* Al₅GaP₅As (Pmm2), +4.5% shear strain between [001] and [010]: DFT-LDA electron band mass 0.32 m0